amorphous Al2O3 on an amorphous InGa3Zn2O8 substrate, Zn atom (bonded to 1 H at 1.68 Å and 3 O at 1.92 to 2.06 Å; bonded to the added H; 0.3 Å into the amorphous InGa3Zn2O8 from the interface) at an O vacancy with added 2 H (charge +2; 0.9 Å into the amorphous InGa3Zn2O8 from the interface) in a stack by PBEsol ΔSCF on HSE06 geometries (remark: atoms' shifts narrowly missed their lab check; one small model of the interface; includes a wider rearrangement of the stack) → Zn 2p XPS peak shift toward higher binding energy from the average position inside the amorphous InGa3Zn2O8 before the defect is introduced 1.35 eV, initial-state part of ΔE_B(Zn 2p) w.r.t. the mean E_B of interior sites in amorphous InGa3Zn2O8 with the defect absent 1.54 eV, screening contribution to the Zn 2p binding-energy shift with respect to the average inside the a-InGa3Zn2O8 without the defect -0.19 eV
diamond cubic Si (No. 227), B–Co defect pair (B_Si–Co_i), charge 0, spin 1, about C3v symmetry, nucleus: Co with 1 B at 2.17 Å and 9 Si at 2.44 to 2.79 Å, part of the defect and with the most spin by PBEsol on HSE06 geometries (remark: not checked against measurements) → ⁵⁹Co nuclear quadrupole coupling constant 2.25 MHz
underdense amorphous InGaZnO4 of density 4.75 g/cm³, O atom (bonded to 1 Ga and 2 Zn at 1.81 to 1.91 Å), pristine, quenched model 7 by LAK on r2SCAN geometries (remark: such values missed their lab check; a learned potential made the glass) → ¹⁷O quadrupole coupling C_Q (eQV_zz/h) 5.17 MHz
C54 TiSi2, Mg replacing Ti by r²SCAN (remark: not checked against measurements) → Ω_rel 5.6 Å³, biaxial strain coefficient of the formation energy, (001) plane, tensile strain positive -50 meV/%, dE_f/dε (uniaxial stress ∥ [100], tensile ε > 0) -4 meV/%
initially bare MgO(100) after substitution of 11.4 O per nm², each by 2 F, 1.41 nm² supercell by rev-vdW-DF2//r2SCAN+rVV10 (remark: a rebuilt layer, which a real surface needn't reach; the slab may be too thin) → vacuum-level shift ΔE_vac from the unmodified surface, with the slab-interior potential as reference 0.96 eV
isolated neutral Y–Mo atom pair, head-on approach along the lowest potential curve found, at the stated c.m. energy by scalar-relativistic Hartree-Fock (remark: not checked against measurements) → minimum approach distance at an energy of 3000 eV 0.4684 angstrom
amorphous SiO2 with 4.1 OH/nm², reaction O-H* + HfCp(NMe2)3 → O-Hf(C5H5)(NMe2)2* + HNMe2 (HfCp(NMe2)3 = (cyclopentadienyl)tris(dimethylamido)hafnium) at a full inhibitor layer of trimethoxy(phenyl)silane (bound by SiPh(OMe)3 + H* → SiC8H11O2* + CH4O; 2.1 per nm²), surface cell area 1.45 nm² by HSE06-D3(BJ)//r2SCAN+rVV10 (remark: not checked against measurements; one patch of a glass that a learned potential made; the slab has a lower form) → reaction energy before product desorption, relative to the separated reactants 0.30 eV, reaction energy from the separated reactants to the separated products -0.06 eV
InP (space group F-43m) doped with Si to 1.2×10²¹ cm⁻³ (6.25% substitution of P), periodically arranged neutral impurities, cell dimensions from r2SCAN+rVV10 for the undoped crystal, no spin-orbit interaction by HSE06 on r2SCAN geometries (remark: this method missed its lab check; the mass is rough, as the band is strongly mixed) → hole optical mass 0.500 m0, unscreened Drude plasma energy 1.84 eV
monoclinic HfO2, F–F defect pair (F_O–F_i), charge +1, spin 1/2, on the O site with 3 Hf at a mean 2.08 Å, about C1 symmetry, nucleus: F with 1 O at 2.13 Å, 3 Hf at 2.22 to 2.47 Å and 1 F at 2.29 Å, part of the defect, 2.13 Å from the atom with the most spin by PBEsol on HSE06 geometries (remark: a lower, rearranged state exists; in a test radical the isotropic part was over 25% off the all-electron value) → a_iso(¹⁹F) 253 MHz, ¹⁹F dipolar hyperfine coupling T (A∥ = A_iso + 2T) 165 MHz
aqueous cleavage of the Si-N bond of SiF3-N(SiH3)2 (a cluster model of silicon nitride) by water (helped by NH4⁺), 3 extra explicit H2O, [etchant] = 1 M, associative pathway by ωB97M-V/SMD//B3LYP-D4 (remark: this method missed its lab check) → Gibbs free energy of the fourth transition state (Si-N bond cleavage) relative to the separated reactants at 25 °C 18.9 kJ/mol, ΔG of the product complex vs. separated reactants (25 °C) -13.7 kJ/mol
a Ge dangling bond (backed by two Si and one Ge) near the interface of SiO2 on relaxed Si0.25Ge0.75(001), 1.4 Å into the Si0.25Ge0.75 from interface 1, total charge +1, reaction: Ge-H + H in a bond of the channel → bare Ge + H2 by HSE06 + transition-state theory with a kT/h prefactor (remark: one path at one site in one model; this method missed its lab check) → base-10 logarithm of the reverse rate constant (s⁻¹) including zero-point energy at 125 °C 2.5, base-10 logarithm of the reverse rate constant (s⁻¹) including zero-point energy at 400 °C 7.0
amorphous In-Ga oxide (In:Ga = 3:1), O atom (bonded to 2 In and 1 Ga at 1.82 to 2.24 Å), defect-free, quenched sample 3 by HSE06 on r2SCAN geometries (remark: such values missed their lab check; a learned potential made the glass) → ¹⁷O quadrupole coupling C_Q (eQV_zz/h) 5.64 MHz
net ALD reaction TaF5(g) + 13/4 SiH3CH3(g) → TaSi2(s) + 13/4 CH4(g) + 13/4 H2(g) + 5/4 SiF4(g) by RPBE//rev-vdW-DF2 (remark: this method missed its lab check, putting depositions too far uphill) → ZPE-uncorrected reaction energy (electronic energies only) -2.94 eV, thermodynamic driving force as ΔG of reaction at 200 °C, each gas at 1 bar -4.28 eV, thermodynamic driving force as ΔG of reaction at 300 °C, each gas at 1 bar -4.57 eV, thermodynamic driving force as ΔG of reaction at 400 °C, each gas at 1 bar -4.86 eV
[Ti(H3SiO4)(OH)(H2O)4]²⁺ complex in water, octahedral, singlet, ligand bound by 1 O, protonated at O ×3; ligand, in any protonation state: silicate by ωB97M-V/SMD//B3LYP-D4 with no outer waters → Wiberg bond index (WBI) for Ti–O(ligand) 1.08, Wiberg bond index (WBI) between Ti and the hydroxo ligand 1.22, lowest Wiberg index between titanium and an aqua ligand 0.31, max. WBI(Ti–OH2) 0.42
bixbyite In2O3 (Ia-3), Ti on In's site next to a vacancy of In, charge -1, spin 1/2, on the In site with 6 O at a mean 2.18 Å and the In site with 6 O at a mean 2.19 Å, about C1 symmetry, nucleus: In with 6 O at 2.13 to 2.23 Å, 4.7 Å from the atom with the most spin by r2SCAN on HSE06 geometries (remark: this charge is never the stable one) → net unpaired spin inside the atomic Voronoi polyhedron 0.000 electrons
V_O filled by two H in amorphous In-Zn-O, In:Zn = 1:1, mean of the values at the individual sites by HSE06 (remark: a learned potential made the glass; not checked against measurements; a larger cell would probably lower r2SCAN's barrier at most sites) → lowest single-step barrier for H2 formation from two metal-bound H atoms in charge state 0 1.24 eV, minimum elementary-step reaction barrier from two metal-coordinated H to one metal-coordinated H plus a hydroxyl (defect charge 0) 1.04 eV
all-bcc W(110)/Ta(110)/W(110) junction with 7 atomic layers of Ta, bottom layer first, strain at most 2.7%, close-packed rows parallel by r²SCAN (remark: an idealized interface) → layer spacing where the lower tungsten meets the tantalum 2.28 angstrom, smallest nearest-neighbour W–Ta separation between the lower tungsten crystal and the tantalum 2.79 angstrom
free-standing ZrO2 slab (parent phase: polar orthorhombic Pca21, orientation: (110), cation layers: 8), polar direction c, 3 O → 2 N exchanges at a density of 1 per 37 Å² on each side by HSE06 on r2SCAN+rVV10 geometries (remark: not checked against measurements) → surface formation energy (mean of both faces, relative to the crystal and free NH3 and H2O at 0 K) 3.32 J m⁻², energy above the monoclinic bulk (space group P21/c), with NH3 and H2O referenced to the free molecules at 0 K 1026.2 meV per cation, parent-crystal ΔE vs. bulk monoclinic (P21/c) 62.7 meV per cation, reaction energy per 3 O replaced by 2 N in the bare film, consuming NH3 and releasing H2O (negative if favorable) 4.160 eV, size of the vacuum-level shift from one face to the other 0.00 eV, change in ionization potential relative to the bare film (from the bulk VBM, averaged over both surfaces) -0.20 eV
Mo(110) surface with a 1/2 ML (2×1) oxygen overlayer in threefold sites, O atom (bonded to H and C, and to 2 Mo of the surface) of intact adsorbed hexafluoroacetylacetone (enol), adsorbate coverage of 0.89 per nm² by PBEsol ΔSCF on r2SCAN+rVV10 geometries (remark: its lab check passed, but had no case like this; at best metastable, as a reacted form is lower) → O 1s core-level binding energy relative to E_F (calibrated against one experimental peak) 533.83 eV
hexagonal La2O3 (No. 164), F–vacancy defect pair (F_O–Vac_La), charge -2, on the O site with 4 La at 2.37 to 2.45 Å, atom: F with 3 La at 2.47 to 2.50 Å and 3 O at 2.81 to 3.07 Å, part of the defect by HSE06 ΔSCF on r2SCAN geometries (remark: such values missed their lab check, which had only other elements) → F 1s core-level binding energy shift relative to substitutional F on the O site in charge state +1 -0.85 eV
clean RuAl(110) slab, surface Al atom (bonded to 6 Ru and 3 Al, and to 2 C of the adsorbate; 0.3 Å below the adsorbate-free surface's top heavy atom) beside intact adsorbed NiCp2, adsorbate coverage of 1.00 per nm² by RPBE ΔSCF on r2SCAN+rVV10 geometries (remark: its lab check passed, but had no case like this; partly dissociated, with a bond stretched by over 18%; its calibration, in a metal, may not carry over) → Al 2p3/2 core-level binding energy relative to E_F (calibrated against one experimental peak) 71.99 eV
reaction IrOBr2(g) → IrOBr(g) + Br(g) by B2GP-PLYP-D3(BJ)//ωB97X-D3(BJ) (remark: not checked against measurements; includes a large, rough spin-orbit shift) → dissociation energy at 0 K 2.59 eV
the gas-phase reaction Hf(CH3O)3Cp + C6H5OH → Hf(OC6H5)(CH3O)2Cp + CH3OH, second reactant: a molecular model of a phenolic hydroxyl; surface modeled: an oxidised carbon mask, or a resist by ωB97X-D3(BJ) → length of the reacting Hf–O bond in the first reactant 1.94 angstrom, Mayer bond index for the Hf-O bond that reacts in the first reactant 1.02, Hf Hirshfeld charge (first reactant) 0.73 e, d(H–O) of the reacting bond in the second reactant 0.96 angstrom, Mayer bond order of the reacting H-O bond in the second reactant 0.96
amorphous Si3N4 with 4.3 NH2 and 4.3 NH per nm², surface N atom (bonded to 2 H and Si, and to Ti of the adsorbate; donating 2 H bonds to N; 0.8 Å below the adsorbate-free surface's top heavy atom) beside intact adsorbed Ti(NMe2)4, coverage 0.86 per nm² by r2SCAN ΔSCF on r2SCAN+rVV10 geometries (remark: its lab check passed, but had no case like this; one small patch, and a learned potential made the glass; the surface is metastable, as it has a lower form; partly dissociated, with a bond stretched by over 18%; a bond of the surface opens) → N 1s binding energy (referenced to the vacuum level of the adsorbate-free surface, calibrated to one measured line) 402.43 eV, ΔE_B(N 1s) relative to the substrate line 1.41 eV, initial-state N 1s chemical shift referenced to the substrate signal 1.04 eV, relaxation contribution to the N 1s chemical shift with respect to the substrate peak 0.37 eV